| Crystal | Functional | Remark | Reaction energy with each species adsorbed separately [eV] |
|---|---|---|---|
| TiI2* + H* → TiI* + HI* over the Al-terminated γ-TiAl (110) surface | optB88-vdW//rev-vdW-DF2 | this method puts whole depositions too far uphill | 2.37 |
| reaction Ti(C6H6)* → Ti(cyclo[CCHCHCHCHCH])* + H* on Si-terminated TiSi(210) (axes b < c < a) | r2SCAN+rVV10//rev-vdW-DF2 | this method puts whole depositions too far uphill | -0.05 |